Simulation summary

Crystal  Symmetry  Theory  Interband ε2 (3 eV)  Interband ε2 (5 eV)
Pd8CuP2  C2/m  r2SCAN  10  5.8
intermetallic ScZnSn  P63/mmc, No. 194  r2SCAN  17  9.1